Simulation summary

Crystal  Space group  System  Theory  Remark  γ_surf [J m-2]
Hf2NbCN2(100) surface  I4mm  slab thickness = 9.5 Å  vdW-DF3-opt1  doubtful: it includes the strain energy of another functional's geometry  3.2
Y3Sb2S(10-10) surface  P-3m1  slab thickness = 14.4 Å  PET-OMAD-S (machine-learned potential)  -  1.3
LaInO(100) surface  P4/nmm  slab thickness = 4.0 Å  PBEsol  -  0.8
MgZr2Ti(110) surface  P4/mmm  slab thickness = 8.5 Å  PBEsol  -  1.6
Ni8InSn2(001) surface  Immm  slab thickness = 16.4 Å  HISS  doubtful: it includes the strain energy of another functional's geometry  1.9
V7Ru(100) surface  I4/mmm  slab thickness = 10.5 Å  PET-OMat-S (machine-learned potential)  -  2.6
RbICl(100) surface  P-1  slab thickness = 13.7 Å  HSE06  -  0.1
Pt2PdNi4  R3m  (11-20) surface, 4.0 Å film  EAM (force field)  -  2.2
VMnFeGa(110) surface  F-43m  slab thickness = 6.0 Å  PET-OMat-S (machine-learned potential)  -  2.1
HfZr2Ti2N5  Immm  (010) surface, 8.9 Å film  HSE06  doubtful: it includes the strain energy of another functional's geometry  1.5
La8Zn(110) surface  I4/mmm  slab thickness = 15.1 Å  vdW-DF  doubtful: it includes the strain energy of another functional's geometry  1.0
KCaBr3(11-20) surface  R-3  slab thickness = 7.6 Å  WC  doubtful: it includes the strain energy of another functional's geometry  0.2
GeSiCSn  Pmm2  (010) surface, 9.4 Å film  r2SCAN+D3(BJ)  -  1.4
IrIn2O6(100) surface  Pnnm  slab thickness = 10.0 Å  LDA  doubtful: it includes the strain energy of another functional's geometry  0.9
ScZnIn(11-20) surface  P6_3mc  slab thickness = 6.7 Å  HISS  doubtful: it includes the strain energy of another functional's geometry  1.4
Ag8Al(100) surface  I4/mmm  slab thickness = 17.1 Å  PET-OMAD-S (machine-learned potential)  -  1.2
Ni4Cu(110) surface  I4/m  slab thickness = 3.9 Å  EAM (force field)  -  2.2
Ni2B(111) surface  Fm-3m  slab thickness = 8.3 Å  HSE06  doubtful: it includes the strain energy of another functional's geometry  1.7
ZrCo4Ge6(100) surface  I-42m  slab thickness = 9.2 Å  PBEsol  -  1.9
Ir2Co3(110) surface  I4/mmm  slab thickness = 3.7 Å  PBEsol  -  3.1
V2MoO6(001) surface  P4_2/mnm  slab thickness = 8.2 Å  HSEsol  doubtful: it includes the strain energy of another functional's geometry  1.2
La5Sn2Ge(010) surface  Pbam  slab thickness = 12.7 Å  mBEEF  doubtful: it includes the strain energy of another functional's geometry  0.8
Ti5Mn4Cu(110) surface  P4/mmm  slab thickness = 8.4 Å  WC  doubtful: it includes the strain energy of another functional's geometry  2.8
NiAgAl3(11-20) surface  R3m  slab thickness = 8.5 Å  rev-vdW-DF2  doubtful: it includes the strain energy of another functional's geometry  1.3